{"formula": "gaseous SnMe4", "case": "name: tetramethyltin", "xc": "binary-encounter-Bethe (BEB) theory on Hartree-Fock orbitals with an ωB97M-V threshold", "remark": "not checked against measurements", "10 eV total electron ionisation (EI) cross-section [Å²]": 0.160, "12 eV total electron ionisation (EI) cross-section [Å²]": 1.16, "15 eV total electron ionisation (EI) cross-section [Å²]": 2.62, "20 eV total electron ionisation (EI) cross-section [Å²]": 6.69, "30 eV total electron ionisation (EI) cross-section [Å²]": 12.0, "50 eV total electron ionisation (EI) cross-section [Å²]": 16.0}
{"formula": "gaseous IrMeF", "case": "name: fluoro(methyl)iridium", "xc": "binary-encounter-Bethe (BEB) theory on Hartree-Fock orbitals with an ωB97M-V threshold", "remark": "not checked against measurements; Hartree-Fock's electronic state may differ from DFT's; a ground state's spin is unsure", "10 eV total electron ionisation (EI) cross-section [Å²]": 0.123, "12 eV total electron ionisation (EI) cross-section [Å²]": 0.484, "15 eV total electron ionisation (EI) cross-section [Å²]": 1.43, "20 eV total electron ionisation (EI) cross-section [Å²]": 3.31, "30 eV total electron ionisation (EI) cross-section [Å²]": 6.21, "50 eV total electron ionisation (EI) cross-section [Å²]": 8.72}
{"formula": "gaseous ZnCl(dmp)", "case": "name: chloro(3-dimethylaminopropyl)zinc", "xc": "binary-encounter-Bethe (BEB) theory on Hartree-Fock orbitals with an ωB97M-V threshold", "remark": "not checked against measurements", "10 eV total electron ionisation (EI) cross-section [Å²]": 0.197, "12 eV total electron ionisation (EI) cross-section [Å²]": 0.761, "15 eV total electron ionisation (EI) cross-section [Å²]": 2.65, "20 eV total electron ionisation (EI) cross-section [Å²]": 6.89, "30 eV total electron ionisation (EI) cross-section [Å²]": 13.4, "50 eV total electron ionisation (EI) cross-section [Å²]": 19.1}
{"formula": "gaseous Cu(OMe)2", "case": "name: dimethoxocopper", "xc": "binary-encounter-Bethe (BEB) theory on Hartree-Fock orbitals with an ωB97M-V threshold", "remark": "not checked against measurements; its ionization threshold is unsure; Hartree-Fock's electronic state may differ from DFT's", "10 eV total electron ionisation (EI) cross-section [Å²]": 0.105, "12 eV total electron ionisation (EI) cross-section [Å²]": 0.393, "15 eV total electron ionisation (EI) cross-section [Å²]": 1.28, "20 eV total electron ionisation (EI) cross-section [Å²]": 3.32, "30 eV total electron ionisation (EI) cross-section [Å²]": 6.84, "50 eV total electron ionisation (EI) cross-section [Å²]": 10.2}
{"formula": "gaseous CH3CO", "case": "name: acetyl radical", "xc": "binary-encounter-Bethe (BEB) theory on Hartree-Fock orbitals with an ωB97M-V threshold", "remark": "not checked against measurements", "10 eV total electron ionisation (EI) cross-section [Å²]": 0.115, "12 eV total electron ionisation (EI) cross-section [Å²]": 0.259, "15 eV total electron ionisation (EI) cross-section [Å²]": 0.493, "20 eV total electron ionisation (EI) cross-section [Å²]": 1.42, "30 eV total electron ionisation (EI) cross-section [Å²]": 3.27, "50 eV total electron ionisation (EI) cross-section [Å²]": 5.04}
{"formula": "gaseous TiCl2(NH2)", "case": "name: amidodichlorotitanium", "xc": "binary-encounter-Bethe (BEB) theory on Hartree-Fock orbitals with an ωB97M-V threshold", "remark": "not checked against measurements; Hartree-Fock's electronic state may differ from DFT's", "10 eV total electron ionisation (EI) cross-section [Å²]": 0.131, "12 eV total electron ionisation (EI) cross-section [Å²]": 0.310, "15 eV total electron ionisation (EI) cross-section [Å²]": 1.66, "20 eV total electron ionisation (EI) cross-section [Å²]": 4.55, "30 eV total electron ionisation (EI) cross-section [Å²]": 8.28, "50 eV total electron ionisation (EI) cross-section [Å²]": 11.3}
{"formula": "gaseous MoCl(CO)5", "case": "name: pentacarbonylchloromolybdenum", "xc": "binary-encounter-Bethe (BEB) theory on Hartree-Fock orbitals with an ωB97M-V threshold", "remark": "not checked against measurements; Hartree-Fock's electronic state may differ from DFT's", "10 eV total electron ionisation (EI) cross-section [Å²]": 0.262, "12 eV total electron ionisation (EI) cross-section [Å²]": 0.989, "15 eV total electron ionisation (EI) cross-section [Å²]": 2.73, "20 eV total electron ionisation (EI) cross-section [Å²]": 5.71, "30 eV total electron ionisation (EI) cross-section [Å²]": 12.0, "50 eV total electron ionisation (EI) cross-section [Å²]": 17.8}
{"formula": "gaseous PtI", "case": "name: platinum monoiodide", "xc": "binary-encounter-Bethe (BEB) theory on Hartree-Fock orbitals with an ωB97M-V threshold", "remark": "not checked against measurements; its ionization threshold is unsure; Hartree-Fock's electronic state may differ from DFT's", "10 eV total electron ionisation (EI) cross-section [Å²]": 0.650, "12 eV total electron ionisation (EI) cross-section [Å²]": 1.85, "15 eV total electron ionisation (EI) cross-section [Å²]": 4.01, "20 eV total electron ionisation (EI) cross-section [Å²]": 6.90, "30 eV total electron ionisation (EI) cross-section [Å²]": 10.1, "50 eV total electron ionisation (EI) cross-section [Å²]": 12.0}
{"formula": "gaseous WOBr", "case": "name: bromooxotungsten", "xc": "binary-encounter-Bethe (BEB) theory on Hartree-Fock orbitals with an ωB97M-V threshold", "remark": "not checked against measurements; Hartree-Fock's electronic state may differ from DFT's", "10 eV total electron ionisation (EI) cross-section [Å²]": 0.0961, "12 eV total electron ionisation (EI) cross-section [Å²]": 0.384, "15 eV total electron ionisation (EI) cross-section [Å²]": 1.68, "20 eV total electron ionisation (EI) cross-section [Å²]": 4.04, "30 eV total electron ionisation (EI) cross-section [Å²]": 6.95, "50 eV total electron ionisation (EI) cross-section [Å²]": 9.13}
{"formula": "gaseous TaOF2", "case": "name: difluorooxotantalum", "xc": "binary-encounter-Bethe (BEB) theory on Hartree-Fock orbitals with an ωB97M-V threshold", "remark": "not checked against measurements; Hartree-Fock's electronic state may differ from DFT's", "10 eV total electron ionisation (EI) cross-section [Å²]": 0.0356, "12 eV total electron ionisation (EI) cross-section [Å²]": 0.191, "15 eV total electron ionisation (EI) cross-section [Å²]": 0.526, "20 eV total electron ionisation (EI) cross-section [Å²]": 1.55, "30 eV total electron ionisation (EI) cross-section [Å²]": 3.66, "50 eV total electron ionisation (EI) cross-section [Å²]": 5.73}
{"formula": "gaseous AsH(SiH3)", "case": "name: hydrido(silyl)arsenic", "xc": "binary-encounter-Bethe (BEB) theory on Hartree-Fock orbitals with an ωB97M-V threshold", "remark": "not checked against measurements", "10 eV total electron ionisation (EI) cross-section [Å²]": 0.148, "12 eV total electron ionisation (EI) cross-section [Å²]": 0.781, "15 eV total electron ionisation (EI) cross-section [Å²]": 2.24, "20 eV total electron ionisation (EI) cross-section [Å²]": 4.57, "30 eV total electron ionisation (EI) cross-section [Å²]": 7.43, "50 eV total electron ionisation (EI) cross-section [Å²]": 9.01}
{"formula": "gaseous GaI", "case": "name: gallium monoiodide", "xc": "binary-encounter-Bethe (BEB) theory on Hartree-Fock orbitals with an ωB97M-V threshold", "remark": "not checked against measurements", "10 eV total electron ionisation (EI) cross-section [Å²]": 0.242, "12 eV total electron ionisation (EI) cross-section [Å²]": 1.56, "15 eV total electron ionisation (EI) cross-section [Å²]": 3.37, "20 eV total electron ionisation (EI) cross-section [Å²]": 5.66, "30 eV total electron ionisation (EI) cross-section [Å²]": 7.93, "50 eV total electron ionisation (EI) cross-section [Å²]": 9.05}
{"formula": "gaseous WBr3", "case": "name: tungsten tribromide", "xc": "binary-encounter-Bethe (BEB) theory on Hartree-Fock orbitals with an ωB97M-V threshold", "remark": "not checked against measurements; Hartree-Fock's electronic state may differ from DFT's", "10 eV total electron ionisation (EI) cross-section [Å²]": 0.340, "12 eV total electron ionisation (EI) cross-section [Å²]": 0.805, "15 eV total electron ionisation (EI) cross-section [Å²]": 3.25, "20 eV total electron ionisation (EI) cross-section [Å²]": 7.58, "30 eV total electron ionisation (EI) cross-section [Å²]": 12.5, "50 eV total electron ionisation (EI) cross-section [Å²]": 15.9}
{"formula": "gaseous SnH3(OiPr)", "case": "name: trihydrido(isopropoxo)tin", "xc": "binary-encounter-Bethe (BEB) theory on Hartree-Fock orbitals with an ωB97M-V threshold", "remark": "not checked against measurements", "10 eV total electron ionisation (EI) cross-section [Å²]": 0.0559, "12 eV total electron ionisation (EI) cross-section [Å²]": 0.327, "15 eV total electron ionisation (EI) cross-section [Å²]": 1.62, "20 eV total electron ionisation (EI) cross-section [Å²]": 4.83, "30 eV total electron ionisation (EI) cross-section [Å²]": 9.62, "50 eV total electron ionisation (EI) cross-section [Å²]": 13.5}
{"formula": "gaseous VI2", "case": "name: vanadium diiodide", "xc": "binary-encounter-Bethe (BEB) theory on Hartree-Fock orbitals with an ωB97M-V threshold", "remark": "not checked against measurements; its ionization threshold is unsure; Hartree-Fock's electronic state may differ from DFT's", "10 eV total electron ionisation (EI) cross-section [Å²]": 0.657, "12 eV total electron ionisation (EI) cross-section [Å²]": 2.68, "15 eV total electron ionisation (EI) cross-section [Å²]": 5.84, "20 eV total electron ionisation (EI) cross-section [Å²]": 9.61, "30 eV total electron ionisation (EI) cross-section [Å²]": 13.4, "50 eV total electron ionisation (EI) cross-section [Å²]": 15.1}
{"formula": "gaseous Co(SiCl3)(CO)2", "case": "name: dicarbonyl(trichlorosilyl)cobalt", "xc": "binary-encounter-Bethe (BEB) theory on Hartree-Fock orbitals with an ωB97M-V threshold", "remark": "not checked against measurements; its ionization threshold is unsure; Hartree-Fock's electronic state may differ from DFT's; a ground state's spin is unsure", "10 eV total electron ionisation (EI) cross-section [Å²]": 0.255, "12 eV total electron ionisation (EI) cross-section [Å²]": 0.665, "15 eV total electron ionisation (EI) cross-section [Å²]": 2.26, "20 eV total electron ionisation (EI) cross-section [Å²]": 5.73, "30 eV total electron ionisation (EI) cross-section [Å²]": 11.5, "50 eV total electron ionisation (EI) cross-section [Å²]": 16.9}
{"formula": "gaseous TiCpH3", "case": "name: (cyclopentadienyl)trihydridotitanium", "xc": "binary-encounter-Bethe (BEB) theory on Hartree-Fock orbitals with an ωB97M-V threshold", "remark": "not checked against measurements; Hartree-Fock's electronic state may differ from DFT's", "10 eV total electron ionisation (EI) cross-section [Å²]": 0.0718, "12 eV total electron ionisation (EI) cross-section [Å²]": 0.834, "15 eV total electron ionisation (EI) cross-section [Å²]": 2.57, "20 eV total electron ionisation (EI) cross-section [Å²]": 5.81, "30 eV total electron ionisation (EI) cross-section [Å²]": 10.5, "50 eV total electron ionisation (EI) cross-section [Å²]": 14.3}
{"formula": "gaseous Mg(thd)2", "case": "name: bis(2,2,6,6-tetramethyl-3,5-heptanedionato)magnesium", "xc": "binary-encounter-Bethe (BEB) theory on Hartree-Fock orbitals with an ωB97M-V threshold", "remark": "not checked against measurements", "10 eV total electron ionisation (EI) cross-section [Å²]": 0.701, "12 eV total electron ionisation (EI) cross-section [Å²]": 1.62, "15 eV total electron ionisation (EI) cross-section [Å²]": 5.52, "20 eV total electron ionisation (EI) cross-section [Å²]": 17.7, "30 eV total electron ionisation (EI) cross-section [Å²]": 37.2, "50 eV total electron ionisation (EI) cross-section [Å²]": 54.6}
{"formula": "gaseous IrHF", "case": "name: fluorohydridoiridium", "xc": "binary-encounter-Bethe (BEB) theory on Hartree-Fock orbitals with an ωB97M-V threshold", "remark": "not checked against measurements; Hartree-Fock's electronic state may differ from DFT's; a ground state's spin is unsure", "10 eV total electron ionisation (EI) cross-section [Å²]": 0.0653, "12 eV total electron ionisation (EI) cross-section [Å²]": 0.403, "15 eV total electron ionisation (EI) cross-section [Å²]": 1.25, "20 eV total electron ionisation (EI) cross-section [Å²]": 2.86, "30 eV total electron ionisation (EI) cross-section [Å²]": 5.12, "50 eV total electron ionisation (EI) cross-section [Å²]": 6.96}
{"formula": "gaseous InCl(OH)", "case": "name: chloro(hydroxo)indium", "xc": "binary-encounter-Bethe (BEB) theory on Hartree-Fock orbitals with an ωB97M-V threshold", "remark": "not checked against measurements", "10 eV total electron ionisation (EI) cross-section [Å²]": 0.110, "12 eV total electron ionisation (EI) cross-section [Å²]": 0.311, "15 eV total electron ionisation (EI) cross-section [Å²]": 1.36, "20 eV total electron ionisation (EI) cross-section [Å²]": 3.31, "30 eV total electron ionisation (EI) cross-section [Å²]": 5.79, "50 eV total electron ionisation (EI) cross-section [Å²]": 8.09}
{"formula": "gaseous SnCpCl3", "case": "name: trichloro(cyclopentadienyl)tin", "xc": "binary-encounter-Bethe (BEB) theory on Hartree-Fock orbitals with an ωB97M-V threshold", "remark": "not checked against measurements", "10 eV total electron ionisation (EI) cross-section [Å²]": 0.191, "12 eV total electron ionisation (EI) cross-section [Å²]": 0.746, "15 eV total electron ionisation (EI) cross-section [Å²]": 2.84, "20 eV total electron ionisation (EI) cross-section [Å²]": 7.97, "30 eV total electron ionisation (EI) cross-section [Å²]": 15.2, "50 eV total electron ionisation (EI) cross-section [Å²]": 21.2}
{"formula": "gaseous AsHEt", "case": "name: ethylhydridoarsenic", "xc": "binary-encounter-Bethe (BEB) theory on Hartree-Fock orbitals with an ωB97M-V threshold", "remark": "not checked against measurements", "10 eV total electron ionisation (EI) cross-section [Å²]": 0.259, "12 eV total electron ionisation (EI) cross-section [Å²]": 0.870, "15 eV total electron ionisation (EI) cross-section [Å²]": 2.12, "20 eV total electron ionisation (EI) cross-section [Å²]": 4.41, "30 eV total electron ionisation (EI) cross-section [Å²]": 7.55, "50 eV total electron ionisation (EI) cross-section [Å²]": 9.80}
{"formula": "gaseous TiClI", "case": "name: chloroiodotitanium", "xc": "binary-encounter-Bethe (BEB) theory on Hartree-Fock orbitals with an ωB97M-V threshold", "remark": "not checked against measurements; Hartree-Fock's electronic state may differ from DFT's; may be too high, from the shift of the highest orbital", "10 eV total electron ionisation (EI) cross-section [Å²]": 1.22, "12 eV total electron ionisation (EI) cross-section [Å²]": 2.68, "15 eV total electron ionisation (EI) cross-section [Å²]": 5.22, "20 eV total electron ionisation (EI) cross-section [Å²]": 8.52, "30 eV total electron ionisation (EI) cross-section [Å²]": 11.9, "50 eV total electron ionisation (EI) cross-section [Å²]": 13.7}
{"formula": "gaseous OsI", "case": "name: osmium monoiodide", "xc": "binary-encounter-Bethe (BEB) theory on Hartree-Fock orbitals with an ωB97M-V threshold", "remark": "not checked against measurements; its ionization threshold is unsure; Hartree-Fock's electronic state may differ from DFT's", "10 eV total electron ionisation (EI) cross-section [Å²]": 0.544, "12 eV total electron ionisation (EI) cross-section [Å²]": 1.78, "15 eV total electron ionisation (EI) cross-section [Å²]": 4.05, "20 eV total electron ionisation (EI) cross-section [Å²]": 6.91, "30 eV total electron ionisation (EI) cross-section [Å²]": 10.0, "50 eV total electron ionisation (EI) cross-section [Å²]": 11.8}
{"formula": "gaseous IrI4", "case": "name: iridium tetraiodide", "xc": "binary-encounter-Bethe (BEB) theory on Hartree-Fock orbitals with an ωB97M-V threshold", "remark": "not checked against measurements; its ionization threshold is unsure; Hartree-Fock's electronic state may differ from DFT's", "10 eV total electron ionisation (EI) cross-section [Å²]": 0.238, "12 eV total electron ionisation (EI) cross-section [Å²]": 2.33, "15 eV total electron ionisation (EI) cross-section [Å²]": 6.62, "20 eV total electron ionisation (EI) cross-section [Å²]": 12.9, "30 eV total electron ionisation (EI) cross-section [Å²]": 19.9, "50 eV total electron ionisation (EI) cross-section [Å²]": 24.3}
{"formula": "gaseous Si(NMe2)3(OH)", "case": "name: tris(dimethylamino)(hydroxy)silane", "xc": "binary-encounter-Bethe (BEB) theory on Hartree-Fock orbitals with an ωB97M-V threshold", "remark": "not checked against measurements", "10 eV total electron ionisation (EI) cross-section [Å²]": 0.445, "12 eV total electron ionisation (EI) cross-section [Å²]": 1.30, "15 eV total electron ionisation (EI) cross-section [Å²]": 3.08, "20 eV total electron ionisation (EI) cross-section [Å²]": 8.52, "30 eV total electron ionisation (EI) cross-section [Å²]": 17.3, "50 eV total electron ionisation (EI) cross-section [Å²]": 25.1}
{"formula": "gaseous GeMe(CF3)", "case": "name: methyl(trifluoromethyl)germanium", "xc": "binary-encounter-Bethe (BEB) theory on Hartree-Fock orbitals with an ωB97M-V threshold", "remark": "not checked against measurements", "10 eV total electron ionisation (EI) cross-section [Å²]": 0.120, "12 eV total electron ionisation (EI) cross-section [Å²]": 0.511, "15 eV total electron ionisation (EI) cross-section [Å²]": 1.22, "20 eV total electron ionisation (EI) cross-section [Å²]": 2.81, "30 eV total electron ionisation (EI) cross-section [Å²]": 5.94, "50 eV total electron ionisation (EI) cross-section [Å²]": 8.95}
{"formula": "gaseous Zn(CH2Ph)Cl", "case": "name: (benzyl)chlorozinc", "xc": "binary-encounter-Bethe (BEB) theory on Hartree-Fock orbitals with an ωB97M-V threshold", "remark": "not checked against measurements", "10 eV total electron ionisation (EI) cross-section [Å²]": 0.439, "12 eV total electron ionisation (EI) cross-section [Å²]": 1.22, "15 eV total electron ionisation (EI) cross-section [Å²]": 3.40, "20 eV total electron ionisation (EI) cross-section [Å²]": 7.72, "30 eV total electron ionisation (EI) cross-section [Å²]": 13.9, "50 eV total electron ionisation (EI) cross-section [Å²]": 19.2}
{"formula": "gaseous AlMe2(iPr)", "case": "name: isopropyldimethylaluminium", "xc": "binary-encounter-Bethe (BEB) theory on Hartree-Fock orbitals with an ωB97M-V threshold", "remark": "not checked against measurements", "10 eV total electron ionisation (EI) cross-section [Å²]": 0.215, "12 eV total electron ionisation (EI) cross-section [Å²]": 0.757, "15 eV total electron ionisation (EI) cross-section [Å²]": 2.29, "20 eV total electron ionisation (EI) cross-section [Å²]": 6.49, "30 eV total electron ionisation (EI) cross-section [Å²]": 12.3, "50 eV total electron ionisation (EI) cross-section [Å²]": 16.8}
{"formula": "gaseous WH2F2", "case": "name: difluorodihydridotungsten", "xc": "binary-encounter-Bethe (BEB) theory on Hartree-Fock orbitals with an ωB97M-V threshold", "remark": "not checked against measurements; Hartree-Fock's electronic state may differ from DFT's; a ground state's spin is unsure", "10 eV total electron ionisation (EI) cross-section [Å²]": 0.0647, "12 eV total electron ionisation (EI) cross-section [Å²]": 0.197, "15 eV total electron ionisation (EI) cross-section [Å²]": 0.683, "20 eV total electron ionisation (EI) cross-section [Å²]": 1.93, "30 eV total electron ionisation (EI) cross-section [Å²]": 4.21, "50 eV total electron ionisation (EI) cross-section [Å²]": 6.19}
{"formula": "gaseous AlMe3(NHMe2)", "case": "name: (dimethylamine)trimethylaluminium", "xc": "binary-encounter-Bethe (BEB) theory on Hartree-Fock orbitals with an ωB97M-V threshold", "remark": "not checked against measurements", "10 eV total electron ionisation (EI) cross-section [Å²]": 0.431, "12 eV total electron ionisation (EI) cross-section [Å²]": 1.23, "15 eV total electron ionisation (EI) cross-section [Å²]": 3.12, "20 eV total electron ionisation (EI) cross-section [Å²]": 7.73, "30 eV total electron ionisation (EI) cross-section [Å²]": 14.3, "50 eV total electron ionisation (EI) cross-section [Å²]": 19.6}
{"formula": "gaseous Ge(allyl)Me3", "case": "name: (allyl)trimethylgermane", "xc": "binary-encounter-Bethe (BEB) theory on Hartree-Fock orbitals with an ωB97M-V threshold", "remark": "not checked against measurements", "10 eV total electron ionisation (EI) cross-section [Å²]": 0.257, "12 eV total electron ionisation (EI) cross-section [Å²]": 0.855, "15 eV total electron ionisation (EI) cross-section [Å²]": 2.53, "20 eV total electron ionisation (EI) cross-section [Å²]": 7.00, "30 eV total electron ionisation (EI) cross-section [Å²]": 13.5, "50 eV total electron ionisation (EI) cross-section [Å²]": 18.6}